Simulation summary

r²SCAN predicts that a (001)-oriented surface of monoclinic Mo9W2 (space group C2/m, No. 12) (10.9 Å film) has a nearest-neighbor distance averaged over all atoms of 2.643 Å, a slab thickness d between the centres of the outermost atoms of 9.602 Å and a shortest nearest-neighbor distance of 2.570 Å. HSE06 predicts that the (100) surface of YSc2N3 (space group Cmcm) (11.4 Å film) has a nearest-neighbor distance averaged over all atoms of 2.094 Å, a slab thickness d between the centres of the outermost atoms of 9.558 Å and a shortest nearest-neighbor distance of 1.987 Å. HSE06 predicts that a (010)-oriented surface of monoclinic InPRb (space group C2/m, No. 12) (10.4 Å film) has a nearest-neighbor distance averaged over all atoms of 2.799 Å, a slab thickness d between the centres of the outermost atoms of 9.341 Å and a shortest nearest-neighbor distance of 2.456 Å. r²SCAN predicts that a (10-10)-oriented surface of hexagonal InLaNi (space group P-62m, No. 189) (6.4 Å film) has a nearest-neighbor distance averaged over all atoms of 2.781 Å, a slab thickness d between the centres of the outermost atoms of 5.062 Å and a shortest nearest-neighbor distance of 2.633 Å. r²SCAN predicts that a (10-10)-oriented surface of hexagonal IrPtTi (space group P63/mmc, No. 194) (11.3 Å film) has a nearest-neighbor distance averaged over all atoms of 2.524 Å, a slab thickness d between the centres of the outermost atoms of 9.853 Å and a shortest nearest-neighbor distance of 2.393 Å. r²SCAN predicts that a (010)-oriented surface of orthorhombic Ba5Ca (space group Amm2, No. 38) (8.5 Å film) has a nearest-neighbor distance averaged over all atoms of 4.292 Å, a slab thickness d between the centres of the outermost atoms of 7.274 Å and a shortest nearest-neighbor distance of 4.161 Å. r²SCAN gives a (100)-oriented surface of monoclinic CoSc5 (space group C2/m, No. 12) (15.2 Å film) a nearest-neighbor distance averaged over all atoms of 2.751 Å, a slab thickness d between the centres of the outermost atoms of 13.41 Å and a shortest nearest-neighbor distance of 2.580 Å. HSE06 predicts that orthorhombic ordered Ga2S2Te0.5Se0.5 (space group Imm2, No. 44) (remark: doubtful: two programs disagree under PBEsol) has a nearest-neighbor distance averaged over all atoms of 2.326 Å. r²SCAN gives a (10-11)-oriented surface of rhombohedral Co2Ni3 (space group R-3m, No. 166) (8.4 Å film) a nearest-neighbor distance averaged over all atoms of 2.394 Å, a slab thickness d between the centres of the outermost atoms of 7.765 Å and a shortest nearest-neighbor distance of 2.358 Å. PBEsol gives a (100)-oriented surface of orthorhombic gadolinium indate (8.8 Å film) a nearest-neighbor distance averaged over all atoms of 2.133 Å, a slab thickness d between the centres of the outermost atoms of 7.470 Å and a shortest nearest-neighbor distance of 2.079 Å. HSE06 predicts that the (001) surface of SnF3 (space group Fm-3m) (4.3 Å film) has a nearest-neighbor distance averaged over all atoms of 2.026 Å, a slab thickness d between the centres of the outermost atoms of 3.797 Å and a shortest nearest-neighbor distance of 1.899 Å. HSE06 gives a (100)-oriented surface of orthorhombic As2BGa2Sb (space group Imm2, No. 44) (9.7 Å film) a nearest-neighbor distance averaged over all atoms of 2.227 Å, a slab thickness d between the centres of the outermost atoms of 8.266 Å and a shortest nearest-neighbor distance of 2.021 Å.